Simulation summary

Crystal, Symmetry, Case, Functional, Remark, Result
Al2O3, No. 167, "(01-12) cleavage with Sc replacing Al atoms at the fracture plane, corundum-type structure, 2.05 Sc per nm² or 1 per 2 primitive cells of the plane, neutral cell, cut between atomic planes 1.35 Å apart, with O outermost on both sides, with Sc in the crystal before cleaving", r2SCAN, -, Bader charge of Sc 2.07 e; shortest Sc-O distance 1.976 Å; expansion normal to the sheet 0.10 Å
reaction Ru(chd)(CO)3* + O* → Ru(chd)(CO)2* + CO2* on Ru(10-15), -, "chd: 1,3-cyclohexadiene", harmonic transition-state theory on rev-vdW-DF2, "this method missed its lab check on barriers; the barrier may be far too high, as the path may not begin at the reactant's lowest pose; only an estimate, as no saddle converged", "log10 of the forward rate constant in s⁻¹ (200 °C, per site at unit coverages) -3.9; log10 of the forward rate constant in s⁻¹ (300 °C, per site at unit coverages) -1.3; log10 of the forward rate constant in s⁻¹ (400 °C, per site at unit coverages) 0.6; log10 of the backward rate constant in s⁻¹ (300 °C, per site at unit coverages) -4.7"
OH-terminated α-cristobalite SiO2(101) with 4.9 OH nm⁻² as single silanols, -, "reaction O-H* + B(OiPr)3 → O-B(OiPr)2* + iPrOH (first ligand exchange), periodic cell with a 1.63 nm² cross section", transition-state theory on HSE06-D3(BJ)//r2SCAN+rVV10, r2SCAN+rVV10 missed its lab check on barriers, "log10 of the rate constant of crossing the barrier in s⁻¹ (from the adsorbed state, 100 °C) 0.4; log10 of the rate constant of crossing the barrier in s⁻¹ (from the adsorbed state, 200 °C) 2.8; log10 of the rate constant of crossing the barrier in s⁻¹ (from the adsorbed state, 300 °C) 4.3; log10 of the rate constant of crossing the barrier in s⁻¹ (from the adsorbed state, 400 °C) 5.4"
freestanding (001)-oriented tetragonal HfO2 (P42/nmc) thin film with a thickness of 6 cation layers, -, "top and bottom surfaces each with 1 HCl added per 25 Å², Miller indices of the 3.6 × 3.6 × 5.2 Å cell", r2SCAN on r2SCAN+rVV10 geometries, "not checked against measurements; the film left that phase as it relaxed, and what it became depends on the search; sensitive to the arrangement of H", magnitude of the difference between its faces' vacuum levels 0.00 eV
MgO, -, "Au atom occupying a Mg lattice site (Au_Mg), net spin moment: 1 μB for charge 0, 0 μB for charge -1", r2SCAN, "such barriers missed their lab check, and real ones can be far lower", classical capture barrier from the configuration-coordinate curves (electron capture at charge 0) 0.44 eV; Marcus capture barrier (electron capture at charge 0) 0.52 eV; Marcus capture barrier (hole capture at charge -1) 0.43 eV
glassy Ga2O3, -, "O atom (bonded to 3 Ga at 1.87 to 1.94 Å), non-defective cell, melt-quench realization 6", LAK on r2SCAN geometries, such values missed their lab check; a learned potential made the glass, quadrupole coupling C_Q of ¹⁷O 6.01 MHz
V_N near the interfaces of SiO2 on polar-terminated GaN, -, "distance from interface 1 3.9 Å, within GaN, (0001) Ga-face in contact with SiO2", HSE06, one site in one model; a metastable level; this method missed its lab check, transition level above valence band of GaN (+3/+2) 0.57 eV; transition level above valence band of GaN (+2/+1) 0.47 eV
H-Si(110) surface with each top Si atom singly terminated, -, "etch step (*Si)SiCl3 → *SiCl + SiCl2(g) (SiCl2 leaving; once the site has reacted with 2 HCl), periodic slab with a lateral area of 1.25 nm²", transition-state theory on HSE06-D3(BJ)//r2SCAN+rVV10, r2SCAN+rVV10 missed its lab check on barriers; a higher saddle may lie on the way; a lower path may exist; other bonds change too, log10 of the rate constant of crossing the barrier in s⁻¹ (25 °C) -1.5; log10 of the rate constant of crossing the barrier in s⁻¹ (250 °C) 4.6; log10 of the rate constant of crossing the barrier in s⁻¹ (600 °C) 7.9
clean Mo(110), -, "band of the antisymmetric deformation of CH3 bonded to Mo and Si (mixed with the umbrella of CH3 bonded to Mo and Si; the lower in wavenumber of 2 such; one mode per cell) at the reacting site after the step SiHMe3 → SiMe3* + H*, lateral cell size 1.1 nm²", rev-vdW-DF2, such values missed their lab check in r2SCAN+rVV10; the product may have lower forms, harmonic wavenumber 1265 cm-1
a-InGaZnO (In:Ga:Zn = 2:1:1), -, "O atom (neighbours Ga at 1.88 Å (which has 4 O), Ga at 2.01 Å (4 O), Zn at 2.07 Å (4 O), In at 2.24 Å (5 O); 2.52 Å from the defect) at an O vacancy (charge +2; the missing O was bonded to 2 Ga and 1 Zn; nearest metals Ga at 1.8 Å, Zn at 1.9 Å, Ga at 2.7 Å, Ga at 2.7 Å and Ga at 3.4 Å), convolved with a 1 eV broadening function, energies calibrated on the observed peak of ZnO", r2SCAN with a full core hole, such values missed their lab check; a learned potential made the glass, onset of the O K-edge absorption (where the cross-section reaches 0.25 Mb) 532.76 eV; centroid of the O K-edge absorption (over 528 to 548 eV) 538.21 eV; peak energy of the O K-edge absorption (1st of 2 peaks) 535.0 eV; peak energy of the O K-edge absorption (2nd of 2 peaks) 537.1 eV
NiAl3, No. 62, "cementite-type structure, axes c < a < b, in tension along [001], other stresses relaxed", RPBE, -, true tensile stress (at 15% tensile strain) 8.75 GPa; true tensile stress (at 17.5% tensile strain) 8.49 GPa
monoclinic ZrO2, No. 14, "Ta atom occupying a Zr lattice site next to a Ca atom occupying a Zr lattice site (Ta_Zr–Ca_Zr), charge -2, spin 1/2, about C1 symmetry, nucleus: Zr with 7 O at 2.07 to 2.27 Å, 3.46 Å from the atom with the most spin", PBEsol on HSE06 geometries, hardly checked against measurements for such a metal; the isotropic part is numerically unsure by about 3 MHz; the isotropic part lacks core polarization, isotropic ⁹¹Zr hyperfine coupling a -6.91 MHz
Ca adatom on a free-standing 1T-PtS2 monolayer containing a single top-layer S vacancy, -, "adsorption geometry, approach from the underside", r2SCAN+rVV10, this method missed its lab check, height above the sheet's mid-plane -2.72 Å
gaseous Hf(NMe2)(OMe), -, name: (dimethylamido)(methoxo)hafnium, G0W0@ωB97X-D3(BJ)//ωB97X-D3(BJ), not checked against measurements, "binding energy of occupied level 1 (counted from the highest, with levels of like energy grouped) 6.2 eV; binding energy of occupied level 2 (counted from the highest, with levels of like energy grouped) 8.7 eV; binding energy of occupied level 3 (counted from the highest, with levels of like energy grouped) 10.9 eV; binding energy of occupied level 4 (counted from the highest, with levels of like energy grouped) 11.6 eV; binding energy of occupied level 5 (counted from the highest, with levels of like energy grouped) 13.3 eV; binding energy of occupied level 6 (counted from the highest, with levels of like energy grouped) 14.0 eV"
"Nb-substituted rutile GeO2 (P42/mnm) ([Nb] = 2.2×10²¹ cm⁻³, 6.25% of Ge sites)", -, "periodic neutral impurities, r2SCAN lattice of the undoped host, spin-orbit coupling neglected", r2SCAN, not checked against measurements, mean energy of the minority-spin Nb d level in the conduction band (above the valence band edge) 4.49 eV; bottom of the minority-spin Nb d level in the conduction band (above the valence band edge) 4.14 eV; top of the minority-spin Nb d level in the conduction band (above the valence band edge) 4.84 eV; filling of the minority-spin Nb d level in the conduction band 0.0 %; share on Nb of the minority-spin Nb d level in the conduction band 67 %
3C-SiC, F-43m, "Rh on Si's site, net spin 0 μB at charge +1 and 1 μB at charge 0", HISS, "the carrier changes its orbital on the way; such barriers missed their lab check, and real ones can be far lower", Marcus capture barrier (electron capture at charge +1) 0.19 eV; classical capture barrier from the configuration-coordinate curves (hole capture at charge 0) 2.22 eV; Marcus capture barrier (hole capture at charge 0) 1.76 eV
"aqueous Si-Si bond cleavage of SiH(OH)-Si by water with H3PO4 assisting, ten-atom silicon cage capped with H, edge site, as on the (100) face (cluster model)", -, "extra explicit waters: 3, etchant: 1 M, mechanism: associative", ωB97M-V/SMD//B3LYP-D4, this method missed its lab check, electronic energy of the product complex relative to the separated reactants -107.2 kJ/mol
ordered Mg0.25Zn0.75Se, No. 215, "Bi atom occupying a Mg lattice site (Bi_Mg), alloy with an ordered atomic arrangement", DD-RSH-CAM, a lower state may be missing, zero phonon line (hole capture at charge 0) 2.64 eV; relaxation energy (hole capture at charge 0) 0.82 eV; mean phonon energy (hole capture at charge 0) 14 meV; lower bound on the Huang Rhys factor (hole capture at charge 0) 57.9; classical barrier to nonradiative capture (hole capture at charge 0) 1.00 eV; emission peak if radiative (hole capture at charge 0) 1.82 eV
a-InGaZnO (In:Ga:Zn = 1:3:2), -, "O atom (bonded to 2 In, 1 Ga and 1 Zn at 1.88 to 2.22 Å), non-defective cell, melt-quench realization 8", r2SCAN with semicore states, "such values missed their lab check; a learned potential made the glass; the sign means little, as η is near 1", quadrupole coupling C_Q of ¹⁷O 2.95 MHz
amorphous In-Zn-O with In:Zn = 1:5, -, "O atom (bonded to 1 In and 2 Zn; 2.81 Å from the defect) at an O vacancy (charge 0; the missing O was bonded to 1 In and 3 Zn; nearest metals Zn at 1.7 Å, Zn at 1.7 Å, Zn at 1.7 Å, In at 2.5 Å and In at 3.4 Å)", r2SCAN, such values missed their lab check; a learned potential made the glass, quadrupole coupling C_Q of ¹⁷O 3.45 MHz; field-gradient asymmetry η 0.79
amorphous Hf2Si2O5N2, -, "reaction Hf-N + HCl → Hf-Cl + H-N of one molecule with one Hf-N bond, lowest found in a search over such bonds", rev-vdW-DF2 on r2SCAN+rVV10 geometries, the same calculation in r2SCAN+rVV10 missed its lab check on reaction energies; a learned potential made the glass; the search is unsure in glasses with a metal; the attacked bond doesn't fully break, "reaction energy (from the free gas and the empty glass, negative if favourable) -1.22 eV"
bare Re(0001), -, "ordered monolayer of the amine C4H11N (R-NH2 → RNH2*, R = butyl), 4.36 molecules per nm², 2 per cell", BEEF-vdW on rev-vdW-DF2 geometries, this kind of calculation missed its lab check; such changes were mostly too negative, change in work function on coating -2.74 eV
Cd adatom on a free-standing 1T-HfS2 monolayer containing a single top-layer S vacancy, -, -, HSE06+rVV10 on r2SCAN+rVV10 geometries, not checked against measurements, barrier to pass through the sheet from where it lands (from above) 3.70 eV; barrier to pass through the sheet from where it lands (from below) 2.65 eV
glassy In2O3, -, "In atom (bonded to 6 O at 2.11 to 2.35 Å) (the lower in coupling of 2 such), non-defective cell, melt-quench realization 5", LAK on r2SCAN geometries, "such values missed their lab check, which had only other elements; a learned potential made the glass", quadrupole coupling C_Q of ¹¹⁵In -125 MHz
La on Si's site near the interface of nitrided SiO2 on the polar faces of 4H-SiC, -, "nitrided SiO2/4H-SiC interface 1 (Si face, (0001)), 2.9 Å into the 4H-SiC", TASK, one site in one model; one charge is only metastable, transition level above valence band of 4H-SiC (+2/0) -0.19 eV; transition level above valence band of 4H-SiC (+1/0) -0.60 eV
amorphous In-Ga-O with In:Ga = 1:2, -, "O atom (bonded to 1 In and 2 Ga at 1.87 to 2.19 Å), non-defective cell, melt-quench realization 6", r2SCAN with semicore states, such values missed their lab check; a learned potential made the glass, quadrupole coupling C_Q of ¹⁷O 5.03 MHz
Ar at the coincidence interface of Cu(111) with bcc Ta(110), -, "areal solute density 1/0.78 nm⁻², commensurate 14:10 surface cells, θ = 10.2°, ε(Ta) = 3.1%, -2.7%", PBEsol, "the same calculation in r2SCAN missed its lab check; an idealized interface, with no sites tried inside the Ta; the conductor would break within itself first", Rice-Wang change in the work of separation per solute atom (negative if embrittling) (solute on the Cu fracture surface) -5.32 eV
organosilicate glass (SiCOH) with 25% of its bridges as Si-CH2-Si (Si32C16O48H32 model), -, "reaction Si-O + H2S → Si-SH + H-O of one molecule with one Si-O bond, one typical bond, r = 1.63 Å, θ(Si–O–Si) = 144°, nearest neighbors of attacked Si: 4 O, of leaving O: 2 Si", r2SCAN on r2SCAN+rVV10 geometries, the same calculation in r2SCAN+rVV10 missed its lab check on reaction energies; the glass is a bond-switching model, "reaction energy (from the free gas and the empty glass, negative if favourable) 2.31 eV"
"reconstructed β-Si3N4(0001) surface, free of adsorbates", -, "recoil ejection of Si from the surface, PKA: Si, 3 Si-N bonds to the surface, depth 0.66 Å below the highest atom, polar angle 50° from the outward normal, random unblocked azimuth, 1.50 nm² cell, 0 K", HSE06 on r2SCAN geometries, not checked against measurements, frozen-atom removal energy (to take neutral Si far away with every atom frozen) 13.29 eV
an S vacancy with added F near the interface of amorphous Al2O3 on monolayer MoS2, -, 1.5 Å into the monolayer MoS2 from interface 1, HSE06+D3(BJ), one site in one model, "net spin moment (charge state 0) 1 μB; length of the F atom's shortest bond, to Mo (charge state 0) 2.133 Å; intrinsic atomic orbital (IAO) charge of the F atom (charge state 0) -0.52 e; largest Hirshfeld spin of one atom, on Mo (charge state 0) 0.79 μB"
gallium vacancy in the vicinity of the interface between a pseudomorphic Al0.25Ga0.75N layer and GaN(0001), -, "d = 4.2 Å from interface 2 into GaN, (000-1) N-face of GaN abutting Al0.25Ga0.75N, NN: 4 N", HISS, one site in one model; the same calculation in HSE06 missed its lab check, effective correlation energy U (charge -1) 0.50 eV; effective correlation energy U (charge -2) 0.43 eV
a shorted capacitor of wurtzite Al0.67Sc0.33N (0001) between Ti-ended TiN(111) electrodes, -, "8 cation planes thick, ordered alloy with zigzag chains of the rarer cation, rock-salt TiN strained to fit the film, single domain, with Mg in place of all the outermost cations at its top interface, at the top electrode", PBEsol with a finer k-mesh on r2SCAN+rVV10 geometries, the same calculation in r2SCAN+rVV10 missed its lab check; the electrode is strained by up to 5.6%; an interface reacted; includes any change in the interface's bonding, change in the electron barrier on polarization switching (pointing away from the electrode minus toward it) 0.45 eV